LiCsS in R-3m by vdW-DF (remark: doubtful) -> hole effective mass mh* harmonically averaged over directions 2.424 m_0